DFT results

Within r2SCAN+U+rVV10, pyrochlore Lu2V2O7 (space group Fd-3m) is found to have a formation energy from the elements of -3.19 eV atom⁻¹.
Hg2TeSe (space group R3m) was studied in r2SCAN+rVV10, where its formation energy from the elements equals -0.18 eV atom⁻¹.